Relaxed structures from a DFT study of Li on Be's site next to Li on Be's site in BeO (P63mc)

They can include metastable forms and reference structures, such as a clean host or a free molecule. Learned potentials proposed many of the starting structures, and made any amorphous part.

A periodic cell (Be148Li2O150, charge +1, net moment 1 μB), relaxed in DD-r2SCAN (33.8% exact exchange):
300
Lattice="13.3467 0 0 -6.6734 11.5586 0 0 0 12.998" pbc="T T T"
Be 0.001 1.539 0.002
Be 2.669 1.539 0.008
Be 5.338 1.541 0.012
Be 8.01 1.546 0.005
Be 10.679 1.539 -0.001
Be -1.331 3.847 0
Be 6.671 3.848 0.013
Be 9.35 3.837 0.018
Be 1.334 3.852 0.004
Be 4.003 3.852 0.012
Be -2.656 6.155 0.02
Be 0.003 6.162 0.003
Be 2.664 6.167 0.005
Be 5.329 6.17 0.026
Be 8.01 6.163 0.007
Be -4.002 8.478 0.019
Be -1.334 8.475 0.008
Be 1.329 8.48 0.005
Be 3.993 8.485 0.004
Be 6.667 8.486 0.017
Be -5.342 10.789 0.007
Be -2.667 10.787 0.01
Be -0.001 10.79 0.005
Be 2.664 10.795 0.002
Be 5.334 10.792 0.001
O 0.003 1.538 1.637
O 2.67 1.539 1.641
O 5.336 1.54 1.649
O 8.006 1.54 1.643
O 10.68 1.536 1.635
O -1.329 3.85 1.635
O 9.348 3.84 1.648
O 1.337 3.852 1.639
O 4.003 3.854 1.647
O -2.655 6.168 1.645
O 0.005 6.165 1.637
O 2.665 6.167 1.637
O 8.011 6.166 1.648
O -3.999 8.479 1.646
O -1.336 8.477 1.641
O 1.328 8.479 1.638
O 3.993 8.483 1.634
O 6.666 8.483 1.644
O -5.337 10.787 1.639
O -2.671 10.787 1.644
O -0.005 10.788 1.639
O 2.664 10.791 1.636
O 5.336 10.79 1.634
O 6.672 3.848 1.652
O 5.328 6.172 1.651
Be 1.335 0.77 2.167
Be 4.003 0.769 2.169
Be 6.675 0.769 2.166
Be 9.343 0.772 2.165
Be 12.012 0.771 2.164
Be 0.003 3.079 2.165
Be 2.668 3.081 2.166
Be 5.34 3.083 2.169
Be 8.009 3.079 2.169
Be 10.686 3.075 2.164
Be -1.325 5.389 2.166
Be 1.335 5.394 2.165
Be 3.995 5.397 2.163
Be 6.67 5.394 2.153
Be 9.356 5.386 2.151
Be -2.666 7.705 2.171
Be -0.002 7.705 2.167
Be 2.661 7.709 2.162
Be 5.325 7.716 2.157
Be 8.007 7.71 2.155
Be -4.004 10.017 2.171
Be -1.335 10.017 2.17
Be 1.331 10.02 2.165
Be 3.998 10.025 2.161
Be 6.669 10.025 2.162
O 1.339 0.767 3.807
O 4.004 0.767 3.809
O 6.672 0.769 3.803
O 9.342 0.774 3.8
O 12.017 0.769 3.802
O 0.01 3.077 3.802
O 2.673 3.079 3.805
O 5.345 3.088 3.823
O 8.003 3.086 3.812
O 10.692 3.073 3.795
O -1.321 5.388 3.799
O 1.338 5.392 3.804
O 3.995 5.397 3.798
O 6.668 5.396 3.798
O 9.365 5.384 3.776
O -2.674 7.708 3.81
O -0.006 7.705 3.805
O 2.658 7.708 3.799
O 5.321 7.718 3.785
O 8.003 7.712 3.792
O -4.006 10.012 3.815
O -1.338 10.016 3.809
O 1.329 10.02 3.803
O 3.997 10.026 3.797
O 6.67 10.026 3.796
Be 0.002 1.538 4.33
Be 2.669 1.539 4.33
Be 5.342 1.531 4.316
Be 8.01 1.54 4.33
Be 10.682 1.537 4.329
Be -1.325 3.846 4.327
Be 9.361 3.842 4.314
Be 1.336 3.852 4.328
Be 3.996 3.86 4.312
Be 6.685 3.863 4.318
Be -2.652 6.158 4.317
Be 0.005 6.163 4.328
Be 2.663 6.171 4.326
Be 5.322 6.182 4.291
Be 8.037 6.152 4.259
Be -4.01 8.471 4.322
Be -1.337 8.475 4.333
Be 1.325 8.481 4.327
Be 3.983 8.491 4.315
Be 6.652 8.488 4.291
Be -5.342 10.788 4.329
Be -2.67 10.783 4.332
Be -0.002 10.788 4.331
Be 2.662 10.795 4.327
Be 5.332 10.792 4.326
O 9.374 3.829 5.928
O 8.055 6.142 5.868
O -2.634 6.165 5.946
O 5.324 6.199 5.93
O 3.968 8.497 5.95
O 6.637 8.479 5.922
O 0.01 1.533 5.97
O 2.676 1.54 5.975
O 5.341 1.546 5.961
O 8.003 1.539 5.959
O 10.687 1.527 5.965
O -1.313 3.845 5.965
O 1.348 3.851 5.97
O 4.008 3.864 5.961
O 6.675 3.908 6.042
O 0.018 6.164 5.967
O 2.676 6.171 5.972
O -4.045 8.448 6.005
O -1.348 8.474 5.976
O 1.319 8.482 5.965
O -5.34 10.777 5.976
O -2.679 10.778 5.979
O -0.011 10.79 5.973
O 2.656 10.794 5.964
O 5.335 10.782 5.968
Be 6.701 5.497 6.341
Be 7.943 7.648 6.341
Be 5.345 3.091 6.378
Be 1.337 0.764 6.499
Be 4.003 0.764 6.486
Be 6.684 0.772 6.496
Be 9.344 0.773 6.499
Be 12.018 0.764 6.496
Be 0.014 3.074 6.495
Be 2.671 3.083 6.487
Be 8.062 3.072 6.514
Be 10.704 3.065 6.494
Be -1.307 5.383 6.491
Be 1.345 5.393 6.495
Be 4.011 5.411 6.476
Be 9.41 5.35 6.475
Be -2.675 7.684 6.485
Be -0.003 7.702 6.491
Be 2.647 7.718 6.491
Be 5.279 7.747 6.466
Be -4.016 10.001 6.488
Be -1.336 10.012 6.497
Be 1.327 10.023 6.496
Be 3.984 10.035 6.492
Be 6.664 10.011 6.479
O 9.543 5.272 8.045
O 6.797 6.044 7.992
O 7.507 7.325 7.968
O 1.351 0.748 8.14
O 12.038 0.746 8.134
O 4.011 0.765 8.137
O 6.676 0.773 8.139
O 9.354 0.758 8.135
O 5.164 2.983 8.079
O 8.134 3.032 8.087
O 10.756 3.029 8.129
O 0.039 3.065 8.134
O 2.698 3.085 8.138
O -1.261 5.378 8.132
O 1.37 5.389 8.137
O 4.065 5.413 8.135
O -2.669 7.685 8.143
O 0.002 7.7 8.134
O 2.63 7.716 8.135
O 5.181 7.801 8.129
O -4.001 9.988 8.147
O -1.339 10.01 8.145
O 1.325 10.02 8.137
O 3.978 10.046 8.134
O 6.684 9.97 8.129
Be 9.425 3.804 8.638
Be 5.358 1.445 8.719
Be 0.012 1.528 8.668
Be 2.669 1.533 8.678
Be 10.698 1.517 8.664
Be 8.035 1.566 8.664
Be -1.298 3.83 8.663
Be 1.338 3.853 8.673
Be 3.935 3.926 8.732
Li 6.94 4.186 8.662
Be -2.603 6.09 8.653
Be 0.031 6.156 8.67
Be 2.663 6.19 8.671
Be 5.258 6.334 8.702
Be -1.29 8.464 8.671
Be 1.316 8.485 8.67
Be 3.908 8.537 8.681
Be 6.5 8.482 8.688
Be -5.35 10.771 8.679
Be -2.648 10.804 8.675
Be 0.011 10.787 8.672
Be 2.656 10.807 8.67
Be 5.328 10.785 8.665
Be -3.704 8.62 8.794
Li 8.389 6.173 8.886
O 0.008 1.534 10.302
O 2.674 1.54 10.306
O 5.339 1.54 10.311
O 8.006 1.548 10.306
O 10.684 1.532 10.302
O -1.321 3.845 10.301
O 9.352 3.85 10.303
O 1.344 3.851 10.303
O 4 3.868 10.315
O -2.666 6.148 10.303
O 0.01 6.163 10.305
O 2.675 6.172 10.3
O 5.336 6.189 10.299
O -4.007 8.461 10.296
O -1.342 8.469 10.302
O 1.323 8.48 10.305
O 3.981 8.492 10.315
O 6.661 8.466 10.293
O -5.34 10.778 10.305
O -2.675 10.783 10.302
O -0.007 10.79 10.305
O 2.659 10.794 10.307
O 5.339 10.78 10.298
O 6.653 3.878 10.396
O 8.011 6.152 10.533
Be 1.333 0.769 10.839
Be 6.687 0.777 10.846
Be 9.339 0.78 10.835
Be 12.013 0.768 10.833
Be 0.004 3.076 10.836
Be 7.994 3.099 10.833
Be 10.679 3.076 10.831
Be -1.325 5.38 10.836
Be 1.339 5.393 10.839
Be 0.002 7.7 10.841
Be 2.656 7.714 10.844
Be -1.331 10.015 10.843
Be 1.331 10.023 10.839
Be 3.991 10.03 10.842
Be 6.666 10.016 10.839
Be 4.004 0.773 10.852
Be 2.667 3.081 10.85
Be 5.359 3.1 10.857
Be 4.006 5.41 10.853
Be 6.678 5.393 10.909
Be 9.346 5.369 10.904
Be -2.654 7.668 10.859
Be 5.32 7.719 10.859
Be 7.984 7.679 10.888
Be -4.013 10.029 10.86
O 1.338 0.767 12.47
O 4.003 0.766 12.475
O 6.672 0.772 12.476
O 9.342 0.773 12.471
O 12.016 0.768 12.467
O 0.006 3.078 12.469
O 2.67 3.08 12.475
O 5.327 3.075 12.491
O 8.012 3.082 12.486
O 10.685 3.076 12.47
O -1.326 5.39 12.47
O 1.338 5.392 12.469
O 4.001 5.399 12.476
O 6.649 5.398 12.536
O 9.367 5.378 12.524
O -2.671 7.7 12.475
O -0.004 7.705 12.471
O 2.662 7.708 12.472
O 5.332 7.713 12.478
O 8.005 7.733 12.508
O -4.002 10.017 12.473
O -1.338 10.015 12.471
O 1.33 10.019 12.471
O 3.999 10.024 12.471
O 6.67 10.02 12.468

A periodic cell (Be148Li2O150), relaxed in DD-r2SCAN (33.8% exact exchange):
300
Lattice="13.3467 0 0 -6.6734 11.5586 0 0 0 12.998" pbc="T T T"
Be 0.004 1.539 0
Be 2.674 1.542 0.002
Be 5.34 1.546 0.006
Be 8.011 1.547 0.004
Be -1.327 3.847 0
Be 6.673 3.849 0.006
Be 9.353 3.838 0.021
Be 1.34 3.851 0
Be 4.008 3.851 0.005
Be -2.653 6.157 0.021
Be 0.007 6.162 0.002
Be 2.67 6.165 0
Be 5.331 6.168 0.022
Be 8.012 6.166 0.006
Be -4 8.482 0.019
Be -1.332 8.479 0.007
Be 1.331 8.481 0.003
Be 3.996 8.483 0.001
Be 6.669 8.485 0.015
Be -5.34 10.79 0.005
Be -2.665 10.793 0.007
Be 0 10.796 0.001
Be 2.665 10.795 0
Be 5.336 10.792 0
O 0.004 1.538 1.637
O 2.671 1.539 1.639
O 5.337 1.54 1.647
O 8.008 1.538 1.644
O 10.682 1.536 1.635
O 6.674 3.848 1.65
O -1.327 3.85 1.636
O 1.338 3.852 1.637
O 4.003 3.854 1.644
O -2.653 6.169 1.647
O 0.006 6.166 1.637
O 2.666 6.167 1.634
O 8.014 6.167 1.65
O -3.998 8.48 1.648
O -1.334 8.479 1.642
O 1.33 8.48 1.637
O 3.994 8.483 1.633
O 6.667 8.482 1.644
O -5.337 10.786 1.64
O -2.67 10.788 1.643
O -0.004 10.789 1.638
O 2.665 10.79 1.636
O 5.338 10.789 1.635
O 9.351 3.841 1.651
O 5.328 6.172 1.65
Be 1.337 0.771 2.168
Be 4.005 0.772 2.172
Be 6.673 0.772 2.17
Be 9.342 0.773 2.166
Be 12.014 0.77 2.165
Be 0.005 3.08 2.165
Be 2.671 3.081 2.167
Be 5.341 3.083 2.172
Be 8.007 3.08 2.172
Be 10.687 3.075 2.166
Be -1.323 5.39 2.167
Be 1.337 5.393 2.165
Be 3.996 5.394 2.165
Be 6.671 5.39 2.155
Be 9.356 5.387 2.153
Be -2.665 7.707 2.173
Be 0 7.706 2.167
Be 2.662 7.708 2.161
Be 5.326 7.712 2.158
Be 8.008 7.708 2.157
Be -4.002 10.018 2.173
Be -1.334 10.02 2.17
Be 1.331 10.022 2.166
Be 3.998 10.024 2.161
Be 6.67 10.023 2.164
O 1.338 0.765 3.806
O 4.002 0.766 3.809
O 6.672 0.77 3.803
O 9.344 0.773 3.8
O 12.017 0.767 3.802
O 0.009 3.076 3.801
O 2.671 3.078 3.803
O 5.342 3.086 3.815
O 8.004 3.085 3.81
O 10.693 3.072 3.795
O -1.321 5.389 3.798
O 1.337 5.392 3.801
O 3.994 5.396 3.795
O 6.667 5.393 3.795
O 9.365 5.385 3.776
O -2.674 7.709 3.811
O -0.006 7.706 3.804
O 2.658 7.708 3.797
O 5.321 7.717 3.785
O 8.003 7.71 3.793
O -4.007 10.01 3.816
O -1.338 10.017 3.808
O 1.329 10.021 3.802
O 3.998 10.025 3.797
O 6.67 10.023 3.798
Be 0.003 1.537 4.332
Be 2.671 1.54 4.336
Be 5.34 1.541 4.337
Be 8.007 1.542 4.334
Be 10.681 1.537 4.331
Be -1.325 3.846 4.33
Be 1.339 3.85 4.331
Be 9.357 3.841 4.317
Be 4.001 3.854 4.331
Be 6.675 3.854 4.344
Be 8.032 6.146 4.264
Be -2.654 6.158 4.319
Be 0.006 6.162 4.33
Be 2.665 6.167 4.328
Be 5.321 6.175 4.294
Be -4.012 8.469 4.328
Be -1.338 8.477 4.335
Be 1.326 8.482 4.329
Be 3.984 8.487 4.317
Be 6.653 8.482 4.297
Be -5.342 10.787 4.333
Be -2.671 10.787 4.338
Be -0.004 10.793 4.335
Be 2.662 10.795 4.329
Be 5.333 10.79 4.328
O 9.377 3.831 5.926
O 8.053 6.135 5.87
O -2.634 6.167 5.945
O 5.32 6.194 5.924
O 3.968 8.495 5.95
O 6.638 8.471 5.928
O 0.007 1.531 5.97
O 2.67 1.537 5.973
O 5.337 1.539 5.962
O 8.006 1.539 5.958
O 10.687 1.527 5.965
O -1.315 3.847 5.964
O 1.34 3.852 5.966
O 3.995 3.866 5.957
O 6.677 3.899 6.021
O 0.015 6.166 5.966
O 2.669 6.173 5.968
O -4.048 8.442 6.008
O -1.348 8.475 5.976
O 1.319 8.484 5.965
O -5.343 10.773 5.976
O -2.683 10.773 5.978
O -0.011 10.79 5.972
O 2.657 10.793 5.964
O 5.336 10.779 5.969
Be 6.695 5.472 6.347
Be 7.94 7.632 6.359
Be 1.338 0.763 6.502
Be 4.006 0.771 6.501
Be 6.674 0.783 6.502
Be 9.34 0.776 6.501
Be 12.017 0.762 6.498
Be 0.013 3.075 6.499
Be 2.673 3.084 6.502
Be 5.322 3.085 6.523
Be 8.05 3.081 6.517
Be 10.701 3.066 6.497
Be 9.409 5.35 6.477
Be -1.309 5.385 6.496
Be 1.344 5.391 6.496
Be 4.006 5.398 6.482
Be -2.675 7.684 6.489
Be -0.004 7.703 6.492
Be 2.645 7.714 6.493
Be 5.278 7.734 6.469
Be -4.016 9.999 6.494
Be -1.338 10.017 6.5
Be 1.324 10.026 6.498
Be 3.983 10.031 6.494
Be 6.665 10.004 6.483
O 9.555 5.277 8.044
O 6.768 6.02 7.977
O 7.508 7.29 7.983
O 1.341 0.741 8.139
O 12.036 0.741 8.135
O 3.996 0.753 8.136
O 6.676 0.783 8.135
O 9.358 0.756 8.134
O 5.237 3.044 8.095
O 8.16 3.036 8.087
O 10.761 3.03 8.13
O 0.029 3.064 8.135
O 2.656 3.081 8.137
O -1.263 5.383 8.134
O 1.361 5.39 8.135
O 4.045 5.414 8.127
O -2.663 7.69 8.144
O 0.002 7.703 8.134
O 2.628 7.715 8.135
O 5.181 7.793 8.129
O -4.006 9.978 8.148
O -1.338 10.012 8.144
O 1.323 10.024 8.137
O 3.978 10.042 8.135
O 6.682 9.96 8.131
Be 9.423 3.806 8.635
Li 6.712 3.907 8.637
Be 0.012 1.528 8.665
Be 2.672 1.54 8.665
Be 10.697 1.519 8.663
Be 5.339 1.574 8.659
Be 8.031 1.572 8.656
Be -1.297 3.833 8.662
Be 1.346 3.846 8.668
Be 4.013 3.839 8.663
Be -2.612 6.1 8.658
Be 0.032 6.157 8.669
Be 2.672 6.17 8.664
Be 5.25 6.309 8.691
Be -1.29 8.472 8.671
Be 1.317 8.487 8.669
Be 3.909 8.529 8.679
Be 6.505 8.462 8.686
Be -5.349 10.767 8.678
Be -2.645 10.818 8.673
Be 0.002 10.811 8.668
Be 2.654 10.807 8.669
Be 5.329 10.779 8.664
Be -3.711 8.609 8.795
Li 8.272 5.988 8.878
O 0.007 1.534 10.302
O 2.672 1.539 10.303
O 10.686 1.533 10.303
O 5.34 1.551 10.305
O 8.011 1.553 10.305
O -1.317 3.848 10.304
O 1.342 3.853 10.306
O 4.005 3.862 10.305
O 9.364 3.858 10.308
O -2.657 6.154 10.309
O 0.013 6.166 10.306
O 2.675 6.171 10.299
O 5.34 6.186 10.295
O -3.999 8.468 10.303
O -1.337 8.473 10.304
O 1.325 8.483 10.306
O 3.983 8.49 10.315
O 6.664 8.465 10.293
O -5.339 10.777 10.306
O -2.672 10.785 10.304
O -0.005 10.795 10.305
O 2.662 10.794 10.307
O 5.34 10.779 10.298
O 6.68 3.887 10.433
O 8.025 6.162 10.542
Be 1.339 0.772 10.834
Be 4.015 0.785 10.835
Be 6.677 0.791 10.828
Be 9.337 0.784 10.831
Be 12.015 0.769 10.831
Be 0.01 3.078 10.833
Be 2.68 3.086 10.832
Be 5.365 3.106 10.839
Be 8.002 3.108 10.837
Be 10.683 3.08 10.83
Be -1.321 5.383 10.835
Be 1.344 5.391 10.833
Be 4.01 5.392 10.832
Be 0.005 7.703 10.839
Be 2.659 7.709 10.839
Be -1.329 10.023 10.839
Be 1.329 10.027 10.835
Be 3.992 10.028 10.84
Be 6.668 10.013 10.837
Be 6.689 5.391 10.906
Be 9.354 5.378 10.905
Be -2.65 7.673 10.859
Be 5.322 7.71 10.853
Be 7.994 7.682 10.881
Be -4.007 10.034 10.858
O 1.339 0.767 12.469
O 4.006 0.768 12.472
O 6.674 0.775 12.472
O 9.345 0.772 12.471
O 12.017 0.768 12.467
O 0.008 3.078 12.47
O 2.672 3.081 12.471
O 5.329 3.077 12.493
O 8.023 3.082 12.496
O 10.69 3.076 12.472
O -1.322 5.391 12.472
O 1.34 5.393 12.469
O 4.003 5.398 12.471
O 6.654 5.405 12.541
O 9.373 5.38 12.529
O -2.667 7.703 12.478
O -0.001 7.707 12.472
O 2.663 7.708 12.471
O 5.333 7.714 12.477
O 8.009 7.738 12.51
O -4 10.02 12.475
O -1.335 10.018 12.471
O 1.332 10.021 12.471
O 4.001 10.024 12.471
O 6.672 10.02 12.469
Be 10.681 1.539 12.996

A periodic cell (Be148Li2O150, charge -1, net moment 1 μB), relaxed in DD-r2SCAN (33.8% exact exchange):
300
Lattice="13.3467 0 0 -6.6734 11.5586 0 0 0 12.998" pbc="T T T"
Be 5.345 1.537 0.003
Be 8.008 1.54 0
Be 6.693 3.856 0.002
Be 9.337 3.853 0.002
Be 5.34 6.177 0
Be 8.01 6.166 0
Be -4.005 8.473 0
Be -1.338 8.481 0.002
Be 4.005 8.485 0.001
Be 6.673 8.476 0.002
Be -5.349 10.78 0
Be -2.663 10.769 0.002
Be 0 10.787 0
Be 5.331 10.782 0.001
Be 2.683 1.424 0.051
Be 4.112 3.898 0.051
O -0.002 1.533 1.641
O 5.34 1.54 1.645
O 8.008 1.541 1.64
O 10.676 1.539 1.637
O -1.333 3.85 1.635
O 6.679 3.854 1.644
O 9.342 3.854 1.642
O -2.669 6.164 1.636
O 0.003 6.164 1.635
O 2.675 6.169 1.641
O 5.343 6.169 1.642
O 8.009 6.165 1.639
O -4.005 8.474 1.639
O -1.337 8.476 1.642
O 1.335 8.478 1.637
O 4.007 8.479 1.642
O 6.675 8.475 1.641
O -5.34 10.781 1.642
O -2.668 10.781 1.644
O -0.001 10.787 1.64
O 2.669 10.788 1.639
O 5.337 10.784 1.642
O 2.673 1.519 1.664
O 1.359 3.838 1.743
O 4.025 3.86 1.664
Be 1.322 0.767 2.177
Be 4.011 0.762 2.184
Be 6.675 0.769 2.169
Be 9.345 0.771 2.165
Be 12.014 0.772 2.164
Be 0.022 3.086 2.163
Be 2.663 3.086 2.199
Be 5.349 3.08 2.184
Be 8.013 3.083 2.17
Be 10.686 3.084 2.161
Be -1.325 5.388 2.155
Be 1.342 5.372 2.163
Be 4.001 5.406 2.177
Be 6.675 5.396 2.169
Be 9.347 5.394 2.165
Be -2.668 7.701 2.165
Be 0.002 7.697 2.161
Be 2.668 7.702 2.164
Be 5.338 7.708 2.168
Be 8.009 7.705 2.168
Be -4.006 10.014 2.169
Be -1.333 10.012 2.17
Be 1.335 10.015 2.165
Be 4.004 10.017 2.168
Be 6.671 10.016 2.169
O 1.334 0.768 3.814
O 4.008 0.766 3.816
O 6.674 0.769 3.806
O 9.341 0.77 3.803
O 12.009 0.768 3.804
O -0.007 3.076 3.82
O 2.685 3.073 3.834
O 5.344 3.081 3.816
O 8.009 3.081 3.806
O 10.675 3.081 3.802
O -1.335 5.394 3.801
O 1.336 5.402 3.82
O 4.005 5.395 3.814
O 6.674 5.394 3.806
O 9.342 5.395 3.803
O -2.671 7.705 3.803
O -0.001 7.707 3.802
O 2.67 7.709 3.804
O 5.339 7.707 3.806
O 8.008 7.705 3.805
O -4.004 10.016 3.806
O -1.334 10.017 3.806
O 1.334 10.018 3.803
O 4.002 10.018 3.805
O 6.672 10.016 3.806
Be -0.004 1.543 4.338
Be 5.341 1.539 4.342
Be 8.009 1.541 4.334
Be 10.677 1.542 4.331
Be -1.333 3.851 4.331
Be 1.335 3.852 4.334
Be 6.676 3.854 4.339
Be 9.345 3.853 4.331
Be -2.666 6.162 4.33
Be 0.001 6.163 4.331
Be 2.665 6.166 4.338
Be 5.338 6.165 4.337
Be 8.009 6.164 4.334
Be -4.004 8.475 4.334
Be -1.334 8.474 4.331
Be 1.334 8.475 4.331
Be 4.002 8.477 4.333
Be 6.672 8.476 4.334
Be -5.34 10.788 4.337
Be -2.669 10.785 4.339
Be 0 10.787 4.334
Be 2.668 10.788 4.332
Be 5.337 10.789 4.333
Be 2.67 1.54 4.352
Be 4.005 3.851 4.352
O -0.005 1.537 5.97
O 2.668 1.541 5.986
O 5.34 1.54 5.972
O 8.006 1.541 5.969
O 10.674 1.54 5.966
O -1.341 3.855 5.967
O 1.334 3.853 5.979
O 4.003 3.853 5.986
O 6.674 3.855 5.971
O 9.339 3.854 5.966
O -2.673 6.166 5.966
O -0.006 6.168 5.967
O 2.67 6.17 5.97
O 5.34 6.167 5.97
O 8.007 6.166 5.97
O -4.006 8.476 5.97
O -1.338 8.478 5.966
O 1.333 8.479 5.966
O 4.003 8.478 5.968
O 6.672 8.476 5.969
O -5.34 10.785 5.97
O -2.671 10.786 5.971
O -0.001 10.789 5.969
O 2.667 10.789 5.968
O 5.336 10.787 5.968
Be 1.33 0.77 6.506
Be 4.003 0.771 6.508
Be 6.672 0.771 6.503
Be 9.341 0.771 6.5
Be 12.009 0.771 6.5
Be -0.004 3.083 6.501
Be 2.663 3.085 6.536
Be 5.337 3.083 6.508
Be 8.007 3.083 6.5
Be 10.675 3.083 6.497
Be -1.337 5.395 6.497
Be 1.331 5.396 6.501
Be 4.002 5.397 6.506
Be 6.671 5.395 6.503
Be 9.341 5.395 6.498
Be -2.671 7.706 6.498
Be -0.002 7.707 6.497
Be 2.667 7.707 6.5
Be 5.337 7.707 6.5
Be 8.006 7.706 6.5
Be -4.007 10.018 6.503
Be -1.337 10.017 6.5
Be 1.333 10.017 6.5
Be 4.002 10.018 6.499
Be 6.671 10.018 6.5
O 1.324 0.762 8.127
O 4.011 0.765 8.131
O 6.674 0.77 8.137
O 9.338 0.77 8.134
O 12.002 0.767 8.131
O -0.021 3.079 8.123
O 5.347 3.079 8.131
O 8.007 3.081 8.132
O 10.664 3.079 8.126
O -1.344 5.399 8.127
O 1.327 5.413 8.123
O 4.006 5.407 8.127
O 6.672 5.396 8.137
O 9.338 5.395 8.133
O -2.673 7.708 8.133
O -0.005 7.718 8.126
O 2.667 7.716 8.131
O 5.337 7.711 8.133
O 8.005 7.707 8.135
O -4.007 10.017 8.137
O -1.335 10.018 8.132
O 1.332 10.021 8.134
O 4 10.019 8.133
O 6.668 10.015 8.133
O 2.66 3.087 8.18
Be -0.004 1.542 8.664
Be 2.664 1.522 8.694
Be 5.334 1.543 8.67
Be 8.005 1.542 8.666
Be 10.674 1.542 8.665
Be -1.349 3.854 8.663
Be 1.293 3.876 8.7
Be 4.017 3.867 8.694
Be 6.673 3.853 8.669
Be 9.338 3.853 8.664
Be -2.673 6.166 8.665
Be -0.009 6.175 8.663
Be 2.667 6.167 8.664
Be 5.335 6.169 8.671
Be 8.005 6.165 8.667
Be -4.007 8.477 8.667
Be -1.337 8.48 8.664
Be 1.332 8.478 8.665
Be 4.001 8.478 8.665
Be 6.669 8.478 8.666
Be -5.345 10.788 8.671
Be -2.67 10.787 8.669
Be -0.002 10.789 8.666
Be 2.667 10.789 8.665
Be 5.335 10.789 8.665
O 2.667 1.394 10.278
O -0.008 1.525 10.284
O 5.339 1.54 10.305
O 8.007 1.54 10.303
O 10.669 1.539 10.301
O -1.398 3.863 10.281
O 4.13 3.927 10.278
O 6.703 3.857 10.302
O 9.33 3.855 10.298
O 1.161 3.952 10.276
O -2.685 6.173 10.299
O -0.041 6.214 10.281
O 2.679 6.179 10.284
O 5.356 6.194 10.304
O 8.008 6.169 10.302
O -4.009 8.473 10.302
O -1.344 8.485 10.298
O 1.332 8.484 10.301
O 4.005 8.484 10.299
O 6.672 8.477 10.302
O -5.356 10.757 10.304
O -2.658 10.76 10.302
O 0 10.789 10.303
O 2.667 10.789 10.301
O 5.332 10.783 10.299
Li 2.619 3.11 10.706
Be 1.337 0.757 10.821
Be 3.992 0.751 10.818
Be 6.668 0.773 10.831
Be 9.341 0.77 10.831
Be 12.012 0.77 10.83
Be -0.051 3.093 10.827
Be 5.349 3.102 10.818
Be 8.011 3.084 10.831
Be 10.659 3.085 10.832
Be -1.342 5.398 10.821
Be 1.3 5.432 10.827
Be 4.016 5.398 10.821
Be 6.674 5.398 10.828
Be 9.339 5.395 10.83
Be -2.673 7.707 10.83
Be -0.012 7.719 10.832
Be 2.67 7.705 10.83
Be 5.339 7.714 10.831
Be 8.005 7.707 10.83
Be -4.008 10.014 10.828
Be -1.335 10.013 10.831
Be 1.334 10.019 10.831
Be 4.001 10.018 10.831
Be 6.666 10.012 10.831
O -0.152 2.993 12.409
O 1.335 5.57 12.409
O 4.019 0.742 12.477
O 11.989 0.737 12.468
O 1.334 0.758 12.479
O 6.674 0.769 12.472
O 9.335 0.767 12.469
O 5.37 3.083 12.477
O 8.007 3.081 12.473
O 10.634 3.078 12.469
O -1.338 5.395 12.46
O 4.014 5.4 12.479
O 6.676 5.397 12.473
O 9.339 5.396 12.469
O -2.673 7.708 12.469
O -0.018 7.744 12.469
O 2.686 7.741 12.468
O 5.342 7.713 12.473
O 8.006 7.706 12.47
O -4.006 10.013 12.473
O -1.334 10.018 12.473
O 1.333 10.026 12.469
O 4.001 10.019 12.47
O 6.668 10.011 12.473
O 2.842 2.982 12.621
Li 1.253 3.9 12.923
Be -0.028 1.543 12.982
Be 10.673 1.539 12.991
Be -1.347 3.831 12.978
Be -2.662 6.16 12.992
Be 0.012 6.185 12.978
Be 2.653 6.187 12.982
Be 1.334 8.481 12.991
Be 2.668 10.788 12.997
